DFT results

crystal, symmetry, case, method, remark, result, measured
monoclinic As₂Be₄NaP, "C2/m, monoclinic", -, GGA-PBEsol, doubtful: it relaxed to a cell whose proportions differ from the given one's by over 8%, calculated band gap 0.00 eV, -
rhombohedral MgPb₃Se₄, "R3̄m, rhombohedral", +1.5% [11̄00] uniaxial strain, AM05, -, calculated min. direct gap 0.536 eV, -
triclinic Ba₂Na₂O₂S₄U, "P1̄, triclinic", "+3.6% [001] uniaxial strain, lateral dimensions fixed", HSE, -, average nearest-neighbor distance 2.466 Å; shortest center-to-vertex distance in the O coordination polyhedron 1.845 Å; largest O–ligand distance in the first coordination shell 1.845 Å, -
Pb2Mg2SeTe3, P-4m2, -, GGA-PBEsol, -, m_h* (harmonic average over directions) 0.610 m_e, -
Sr5Ag, P4/mmm, -, HSE, -, elastic stiffness c33 17.21 GPa; elastic stiffness c44 6.71 GPa; Poisson's ratio (Hill) 0.331; polycrystalline longitudinal sound velocity 2.544 km s⁻¹; transverse sound velocity v_t of the polycrystalline aggregate 1.279 km s⁻¹; elastic-constant Debye temperature T_D 117.7 K, -
Hf2Si6C7Ge, R3m, -, GGA-PBEsol, -, DOS within ~0.4 eV of E_F 0.177 states/eV per atom, -
tetragonal PSb₂Sc₄Te, "P4/mmm, tetragonal", -, GGA-PBEsol, -, elastic stiffness c33 183.8 GPa; elastic stiffness c44 30.75 GPa; Poisson's ratio (Hill) 0.260; polycrystalline longitudinal sound velocity 5.125 km s⁻¹; transverse sound velocity v_t of the polycrystalline aggregate 2.917 km s⁻¹; elastic-constant Debye temperature T_D 340.0 K, -
orthorhombic AlGeO₅Y, "Pbam, orthorhombic", (010)-plane biaxial strain: +4.5%, r²SCAN, -, largest Y–ligand distance in the first coordination shell 2.702 Å; ε_zz (z normal to the (010) plane) -2.983 %, -
cubic RhSn₂, "Fm3̄m, cubic", -, RPA@r²SCAN, -, E_f -0.44 eV atom⁻¹, -
chalcopyrite AlCuTe₂, -, -1.6% [100] uniaxial strain, HSE12s, -, calculated band gap 2.34 eV, unstrained AlCuTe2 (I-42d): band gap 2.06 eV (approximate)
orthorhombic Br₂Cl₂Cs₂F₂Pb, "Fmmm, orthorhombic", -, r²SCAN, -, E_f -1.86 eV atom⁻¹, -
tetragonal Ge₄Ni₂TiZr, "P4mm, tetragonal", -, rSCAN, -, DOS within ~0.2 eV of E_F 0.661 states/eV per atom, -